First-principles data

In5Ga3N8 in C222
functional: r2SCAN
50th-percentile optical transition energy: 5.836 eV

FePd8Cu2 in C2/m, (001)-plane biaxial strain: -1%
functional: PBEsol
density of states within about 0.4 eV of the Fermi energy: 0.991 states/eV per atom
spin polarisation in the vicinity of the Fermi level: -17.09 %
maximum atom-resolved spin moment: 3.335 μB
strain energy Es: 2.465 meV per atom
average in-plane normal stress (+ tensile, − compressive): -2.974 GPa

Mn2FeCo4Ni5 in Pmm2, +3% biaxial strain in the (001) plane
functional: MEAM (force field)
atomic volume: 11.5 Å³ per atom

In2Ga3P4As in Cm
functional: MACE-MPA-0 (machine-learned potential)
θD from the mean sound velocity: 323.3 K

BeHgSi2N4 in C222
functional: mBEEF
density of states within about 0.2 eV of the Fermi energy: 0.193 states/eV per atom

Tl3AsS3 in R3m, (0001)-plane biaxial strain: +0.8%
functional: LDA
calculated minimum direct energy gap: 0.434 eV

FePt2Zn in P4/mmm
functional: MACE-MPA-0 (machine-learned potential)
G_VRH: 78.37 GPa
aggregate Young's modulus Y (VRH): 207.1 GPa
C11: 308.7 GPa
C12: 104.6 GPa
C13: 157.2 GPa
C33: 281.2 GPa

As2SSe2 in C2/m, pressure: 0.5 GPa
functional: CAM-B3LYP
calculated minimum direct energy gap: 3.897 eV